{"compound": "bixbyite indium sesquioxide", "system": "Rh_{In}, charge +1, spin 1/2, on the In site with 6 O at a mean 2.18 Å, about Ci symmetry, nucleus: In with 6 O at 2.11 to 2.29 Å, 3.34 Å from the atom with the most spin, mean of 2 alike", "method": "r2SCAN on HSE06 geometries", "remark": "the sign means little, as η is near 1", "¹¹⁵In nuclear quadrupole coupling constant [MHz]": -144}